| Crystal | Space group | System | Functional | Result |
|---|---|---|---|---|
| C2H6Cl5TaTe | Cmc21 | +1.8% shear strain between [010] and [001] | rVV10 | E$_{strain}$ 0.116 meV/atom; shear component of the stress tensor 0.119 GPa |
| 1T-hafnium ditelluride | - | applied [11-20]–[0001] shear of +1.2% | SCAN+rVV10 | density of states within about 0.2 eV of the Fermi energy 0.201 states/eV per atom; average v$_{F}$ 3.904 10⁵ m/s |